Simulation summary

hybrid DFT (HSE06) predicts that HgI$_{6}$SbV [#149] has a calculated band gap of 0.00 eV. hybrid DFT (HSE06) predicts that the copper zinc tungsten oxide CuZnW$_{2}$O$_{8}$ [#1] has a calculated band gap of 3.60 eV. hybrid DFT (HSE06) predicts that the barium scandium gallium oxide Ba$_{6}$Sc$_{2}$Ga$_{4}$O$_{15}$ [#13] has a calculated band gap of 5.14 eV. hybrid DFT (HSE06) gives AsIn$_{3}$Te$_{4}$Zn [#1] a calculated band gap of 1.47 eV. hybrid DFT (HSE06) predicts that the potassium calcium iridium oxide K$_{3}$CaIrO$_{6}$ [#167] has a calculated band gap of 0.89 eV. hybrid DFT (HSE06) predicts that intermetallic VNiGa [#107] has a calculated band gap of 0.00 eV. hybrid DFT (HSE06) gives the barium manganese fluoride BaMnF$_{6}$ [#166] a calculated band gap of 5.29 eV. hybrid DFT (HSE06) predicts that C$_{12}$H$_{16}$N$_{6}$Zn [#70] has a calculated band gap of 4.12 eV. hybrid DFT (HSE06) predicts that the thallium uranium plutonium sulfide Tl$_{2}$UPu$_{2}$S$_{6}$ [#12] has a calculated band gap of 2.06 eV. hybrid DFT (HSE06) predicts that the cobalt iron vanadium oxide CoFeV$_{4}$O$_{12}$ [#1] has a calculated band gap of 1.80 eV. r2SCAN+rVV10 gives C$_{11}$H$_{7}$Co$_{2}$N$_{3}$O$_{7}$ [#2] a calculated band gap of 1.61 eV. hybrid DFT (HSE06) predicts that the sodium copper selenide Na$_{2}$CuSe$_{2}$ [#36] has a calculated band gap of 0.00 eV. hybrid DFT (HSE06) gives Ba$_{5}$FO$_{12}$V$_{3}$ apatite a calculated band gap of 5.69 eV. hybrid DFT (HSE06) gives the silver niobium molybdenum oxide AgNbMoO$_{6}$ [#163] a calculated band gap of 2.01 eV. hybrid DFT (HSE06) predicts that Tl3CeY2Se6 [C2/m] has a calculated band gap of 1.86 eV. hybrid DFT (HSE06) gives the cesium strontium tin bromide Cs$_{3}$SrSn$_{2}$Br$_{9}$ [#164] a calculated band gap of 2.58 eV. hybrid DFT (HSE06) predicts that C$_{5}$H$_{12}$CuIN$_{2}$S [#2] has a calculated band gap of 4.27 eV. hybrid DFT (HSE06) gives As$_{2}$OSr$_{4}$ [#11] a calculated band gap of 0.85 eV. DFT (r2SCAN) predicts that Sc5CS4 [I4/mmm] has a calculated band gap of 0.00 eV. hybrid DFT (HSE06) gives Ba$_{2}$BiCa$_{2}$OP [#107] a calculated band gap of 0.87 eV. hybrid DFT (HSE06) gives C$_{28}$H$_{34}$Cl$_{4}$Cu$_{2}$N$_{4}$O$_{2}$ [#1] a calculated band gap of 2.86 eV. DFT (r2SCAN) gives intermetallic Ba$_{4}$Sr$_{2}$Ca$_{5}$ [#12] a calculated band gap of 0.00 eV. DFT (r2SCAN) gives intermetallic RuCuAl$_{2}$ [#123] a calculated band gap of 0.00 eV. hybrid DFT (HSE06) predicts that AgHgO$_{8}$S$_{2}$ [#12] has a calculated band gap of 1.68 eV. hybrid DFT (HSE06) gives PtS$_{2}$Te$_{3}$Y$_{6}$ [#12] a calculated band gap of 0.00 eV. DFT (r2SCAN) gives the yttrium copper silicide YCu$_{9}$Si$_{2}$ [#141] a calculated band gap of 0.00 eV. hybrid DFT (HSE06) predicts that the cobalt platinum chromium oxide CoPtCrO$_{6}$ [#15] has a calculated band gap of 0.00 eV. r2SCAN+U+rVV10 predicts that the thallium cobalt chromium chloride TlCoCrCl$_{6}$ [#5] has a calculated band gap of 2.18 eV. DFT (r2SCAN) gives BaO$_{7}$P$_{2}$Pt [#62] a calculated band gap of 1.28 eV. r2SCAN+rVV10 gives the barium holmium gold telluride BaHoAuTe$_{3}$ [#63] (remark: 4f levels left out) a calculated band gap of 0.83 eV. hybrid DFT (HSE06) predicts that BaILuO$_{6}$ [#149] has a calculated band gap of 4.18 eV. r2SCAN+U gives C$_{2}$Li$_{2}$NiO$_{6}$ [#14] a calculated band gap of 3.90 eV.